| formula | space group | system | functional | remark | result |
|---|---|---|---|---|---|
| added fluorine atom in amorphous Al₆₀Ti₄₀ | - | in one cell, at the highest saddle of the easiest endless path, with nearby atoms Al 2.01, Al 2.04, Ti 2.06, Ti 2.26, Ti 2.30 Å away, without zero-point energy | PBEsol on rescaled r²SCAN geometries | not checked against measurements; the chain of hops may not join up in DFT; for H in metallic glasses such barriers are mostly above the measured ones; a learned potential made the glass | activation energy for permeation per atom relative to F₂ gas -1.91 eV; activation barrier for diffusion 1.59 eV |
| NbF₅ + PH₃ → Nb(PH₂)F₄ + HF (gas-phase protonolysis) | - | - | CCSD(T)//ωB97X-D3(BJ) | the same calculation in ωB97M-V missed its lab check on transition metals' reaction enthalpies | enthalpy of reaction at 298 K 113.6 kJ mol⁻¹ |
| product complex of the gas-phase protolysis Rh(EtCp)(CO)2 + N2H4 → Rh(NH2NH)(CO)2 + EtCpH | - | singlet; EtCpH: 1-ethylcyclopentadiene | PW6B95-D3(BJ)//ωB97X-D3(BJ) | not checked against measurements | enthalpy minus the summed enthalpies of the isolated reactants, all at 298 K 57.0 kJ mol⁻¹ |
| a-InGaZnO (In:Ga:Zn = 10:1:1) | - | O atom (bonded to 3 In and 1 Zn; 3.42 Å from the defect) at an O vacancy holding one H (charge -1; as H on metal; the missing O was bonded to 4 In; nearest metals In at 1.7 Å, In at 1.9 Å, In at 2.6 Å, In at 2.6 Å and In at 4.0 Å) | r²SCAN | such values missed their lab check; a learned potential made the glass; it may ionize in a larger cell; metals trap two of the electrons, and in HSE06 such forms are almost never as stable as charge +1 | ¹⁷O quadrupolar coupling constant C_Q 2.84 MHz; electric-field-gradient (EFG) asymmetry η 0.84 |
| perovskite-type BaZrO₃ in which magnesium replaces 1 of the barium atoms in 8 formula units | - | stress-free, space group Amm2, pseudocubic axes a ≤ b ≤ c | r²SCAN+rVV10 | not checked against measurements; the cell is polar, so this may be a frozen ferroelectric's response; includes local shifts around the defects | ionic polarization calculated from formal charges 17.1 μC cm⁻² |
| amorphous InGaO_x (In/Ga = 2/1) | - | O atom (bonded to 2 In and 1 Ga; 2.91 Å from the defect) at interstitial H (charge -1; as H on metal; nearest metals In at 1.8 Å, In at 2.0 Å, Ga at 2.4 Å, Ga at 3.3 Å and Ga at 3.6 Å) | r²SCAN | such values missed their lab check; a learned potential made the glass; usually not the lowest form at this charge | ¹⁷O quadrupolar coupling constant C_Q 5.32 MHz; electric-field-gradient (EFG) asymmetry η 0.25 |
| fluorinated α-Al₂O₃ (0001) surface with an F coverage of 15.3 nm⁻² | - | ligand transfer F* + In(CH3)3 → CH3* + InF(CH3)2, which hands CH3 to a top Al atom (originally bonded to 3 O and 3 F), cell area 1.37 nm² | HSE06-D3(BJ)//r²SCAN+rVV10 | not checked against measurements | adsorption energy E_ads prior to reaction, with negative values for exothermic adsorption -0.55 eV; ΔE (separated reactants → separated products) 1.58 eV; reaction energy before product desorption, relative to the separated reactants 0.36 eV; desorption energy of the product molecule 1.22 eV |
| ordered Hf₀.₅Zr₀.₅O₂ | Pc, #7 | vacancy-vacancy pair (V_O–V_Zr), at an O site coordinated by 1 Hf and 2 Zr (mean distance 2.11 Å), magnetic moment 0 μB in charge state -2 and 1 μB in charge state -3 | HSE | the host also self-traps holes; such values missed their lab check | full width at half maximum of the emission band at 0 K for hole capture at charge -3 0.53 eV |
| intact Si–O bond near the amorphous Y₂O₃/amorphous SiO₂ interface | - | 0.7 Å into the amorphous SiO2 from interface 1, total charge 0, reaction: among the atoms of Si-O + a free H atom, a step that breaks Y-O, Y-O and Si-O and forms Y-O, Y-O, Y-O and O-H | LC-ωPBE | one path at one site in one model; a more direct path may be much lower; an end point may not be fully relaxed; may include a change elsewhere in the stack; not checked against measurements | ETS vs. neutral site + free H atom 1.75 eV |
| Ru(0001) with 1.0×10¹⁴ I/cm² on its terrace | - | etch step *Ru + *I → RuI(g) (the Ru is an adatom, and takes I from the terrace), cell area 1.01 nm² | r²SCAN+rVV10 | not checked against measurements; the products lie above the transition state; the saddle covers only part of the step | kinetic barrier 0.18 eV |
| tetragonal (P42/nmc) HfO2 with Y on 12.5% of the cation sites and compensating vacancies on 3.12% of the O sites | - | clamped to the polar phase's (001) plane at +2% biaxial strain, in its own lowest orientation, one quasi-random Hf28Y4O62 cell | r²SCAN+rVV10 | not checked against measurements; the tetragonal cell is distorted, and is tetragonal only on average | shortest axis of the pseudocubic unit cell 5.074 Å; intermediate-length cell edge in the pseudocubic setting 5.158 Å; longest pseudocubic lattice parameter 5.349 Å |
| ZnO | - | ruthenium atom occupying a zinc lattice site (Ru_Zn) | HSE | - | lower end of the stable charge-state range 0.00 e |
| breaking of the silicon–silicon bond in Si(SiH₃)₃-SiH₃ (a molecular model of silicon) by the F⁻ anion with the NH₄⁺ cation in water | - | explicit solvation by 3 extra waters, 1 molar etchant in preassociated form, direct channel, not via an adduct | ωB97M-V/SMD//B3LYP-D4 | this method missed its lab check | electronic energy of the pre-reaction complex with respect to the separated reactants -23.5 kJ mol⁻¹; ΔE_elec(separated reactants → IM, bond cleaved, new group on the centre) 62.7 kJ mol⁻¹; TS2 electronic energy (H transfer, vs. free reactants) 96.3 kJ mol⁻¹; electronic energy of the product complex relative to the isolated reactants -51.9 kJ mol⁻¹ |
| grain boundary diffusion of Mn along the Σ5 (210)[001] symmetric tilt grain boundary in fcc Ir | - | - | GGA-PBEsol | the same calculation in r2SCAN missed its lab check | activation energy for diffusion along [001] (including any defect formation energy) 2.46 eV; activation energy for diffusion along [12̄0] (including any defect formation energy) 3.12 eV; change in diffusion activation energy from bulk to boundary (direction of lowest activation energy) -2.08 eV; ΔQ + E_seg for the direction of lowest activation energy, with ΔQ = Qgb − Q_bulk -2.14 eV |
| gas-phase protolysis WH2Cp2 + HBr → WH2CpBr + CpH | - | - | PW6B95-D3(BJ) on a saddle from the learned potential OrbMol-v2 | not checked against measurements; DFT didn't confirm this saddle | saddle-point electronic energy on the singlet PES relative to the reactant asymptote 115.4 kJ mol⁻¹ |
| Ta–O bond cleavage in TaO(OH)₂-OTaO(OH)₂ (a cluster model of Ta₂O₅) by OH⁻ in aqueous solution | - | explicit solvation by 4 extra waters, 1 molar etchant, hydrolytic mechanism | LC-ωPBE-D3(BJ)/SMD//B3LYP-D4 | this method missed its lab check; the metal has fewer neighbors than in many solids, so may react far more easily than its film; the metal may hold too few waters; ωB97M-V's barriers on metals are below measured ones; forms with a further bridge, which can be much lower, were left out | ΔG‡(25 °C, largest rise from reactants or any earlier minimum) 56.3 kJ mol⁻¹; log₁₀(k_TST/s⁻¹) per bond (25 °C, [etchant] = 1 M) 2.9 |
| a-InGaZnO (In:Ga:Zn = 3:1:1) | - | O atom (bonded to 3 In and 1 Zn; to 3 In without the defect; 3.91 Å from the defect) at an O vacancy holding one H (charge +1; as H on metal; the missing O was bonded to 2 In and 2 Zn; nearest metals Zn at 1.5 Å, In at 2.2 Å, In at 2.3 Å, Zn at 2.3 Å and Zn at 3.4 Å) | LAK on r²SCAN geometries | such values missed their lab check; a learned potential made the glass; the sign means little, as η is near 1 | ¹⁷O quadrupolar coupling constant C_Q 1.92 MHz |
| BAs | F4̄3m, #216 | (111)[112̄] shear at a constant hydrostatic pressure of 4 GPa, other stress components relaxed, stress and strain relative to the hydrostatic state | RPBE | - | shear stress (true) at 42% applied shear strain 18.5 GPa; shear stress (true) at 45.5% applied shear strain 18.3 GPa; shear stress (true) at 49% applied shear strain 18.4 GPa; shear stress (true) at 52.5% applied shear strain 18.2 GPa; shear stress (true) at 56% applied shear strain 17.9 GPa |
| oxygen vacancy in amorphous In–Ti–O (In:Ti = 5:1) | - | sample size 19 (sites that can act as electron traps), Fermi level at EC | HSE | a learned potential made the glass; not checked against measurements; single trapped electrons weren't searched, and may be lower in hybrids | share of sites most stable in charge state +2 89 %; share of sites most stable in charge state 0 11 % |
| the reaction SiH3CH3* → SiH2CH3* + H* on Si-terminated NbSi2(10-12) precovered with 16.3 F per nm² | - | 1.53 nm² cell | rev-vdW-DF2 | this method missed its lab check on clean surfaces' barriers; the layer has a lower arrangement that the search missed; the surface itself rearranges; the layer rearranges into a higher form than its reference, and a lower one may exist; may include a further rebuilding of the surface; it binds differently on the clean surface | difference in gas-referenced transition-state energy between the covered and clean surfaces (covered − clean) 2.06 eV |
| SiH₃SiH₂SiH₂(ads) on NiSi₂(111) (Si-term., 1.7 PF₃/nm² preadsorbed) | - | A = 1.15 nm² | optB88-vdW//rev-vdW-DF2 | the same calculation in rev-vdW-DF2 missed its lab check on clean surfaces; an adsorbed state may be short-lived | formation energy relative to SiH₄(g) and H₂(g) -0.93 eV |
| antiparallel bilayer of H-WTe2 on PtS2 in AbC BaB stacking | - | bottom-up stacking notation, uppercase anions, strained into a commensurate 1×1 cell | optB86b-vdW | not checked against measurements | E_VBM − E_vac (top side) -4.870 eV; vacuum-aligned CBM (top-side vacuum reference) -4.444 eV |
| low-density amorphous InGaZnO₄ (5.53 g/cm³) | - | O atom (bonded to 1 Ga and 2 Zn; 3.01 Å from the defect) at an O vacancy holding one H (charge -1; as H on metal; the missing O was bonded to 1 Ga and 2 Zn; nearest metals Zn at 1.2 Å, Zn at 1.8 Å, Ga at 1.9 Å, Zn at 3.3 Å and Ga at 3.8 Å) | HSE06 on r²SCAN geometries | such values missed their lab check; a learned potential made the glass; it may ionize in a larger cell; metals trap two of the electrons, and in HSE06 such forms are almost never as stable as charge +1 | ¹⁷O quadrupolar coupling constant C_Q 5.53 MHz |
| an extra Co atom in amorphous SiO2 of ordinary density, built by bond switching | - | charge +2, Fermi level at mid-gap, mean over cells' lowest sites | PBEsol on r²SCAN geometries | not checked against measurements; the glass is a bond-switching model | E_sol (ref. bulk Co) 4.94 eV; E_sol vs. isolated Co atom -0.88 eV |